La2PbSnO6 (space group R-3) was studied in DFT-r2SCAN, where its formation energy per atom equals -2.59 eV atom⁻¹.

orthorhombic CSi$_{5}$ (space group Cmc2$_{1}$) was studied in PET-OMAD-S (machine-learned potential), where its formation energy per atom equals 0.25 eV atom⁻¹.